First-principles data

* Zn2SSe (space group No. 122), +1% biaxial strain parallel to (110), zero out-of-plane strain: r2SCAN theoretical smallest direct gap 2.152 eV
* zincblende SrO: HISS theoretical smallest direct gap 5.507 eV; vs experiment: SrO (phase not stated): smallest direct gap = 5.79 eV (2 K, at X)
* Li2O (space group Fm-3m), -4.5% biaxial strain in the (110) plane, other dimensions held: DD-r²SCANH theoretical smallest direct gap 9.897 eV
* GaAl2P2N (space group No. 44): HSEsol theoretical smallest direct gap 1.555 eV
* K2NaLiSe2 (space group P-4m2): HSE06 theoretical smallest direct gap 3.356 eV
* Na2Te (space group No. 129): PBEsol theoretical smallest direct gap 1.601 eV
* NaO2Cl (space group No. 15), uniaxially strained by +1% along [001]: DD-RSH-CAM theoretical smallest direct gap 7.300 eV
* NaCaInF6 (space group No. 143): DD-r²SCANH theoretical smallest direct gap 10.16 eV
* CsKAuP (space group No. 11), at 2 GPa: HSE06 theoretical smallest direct gap 1.351 eV
* KTl2InBr4 (space group No. 10), biaxial ε_∥ = -1.6%, (100) plane: r2SCAN theoretical smallest direct gap 2.062 eV
* ZnGa4As4S (space group No. 160): SCAN0 theoretical smallest direct gap 2.237 eV
* wurtzite CdSe, +1.6% biaxial strain parallel to (11-20), zero out-of-plane strain: r2SCAN theoretical smallest direct gap 0.967 eV; vs experiment: unstrained CdSe (wurtzite, P63mc): band gap = 1.73 eV (at Γ)